1. scandium monogermanide (Cmcm): r2SCAN (remark: doubtful: it includes the strain energy of another functional's geometry) heat of formation -0.91 eV/atom
2. Mo3WSe8, sheet: PBE mean nearest-neighbour (NN) spacing 2.550 Å, thickness d from the bottommost to the topmost atom 3.757 Å, unit-cell parameter a 6.579 Å, cell parameter along the b axis 11.92 Å, mean distance between the selenium site and the 3 closest atoms 2.578 Å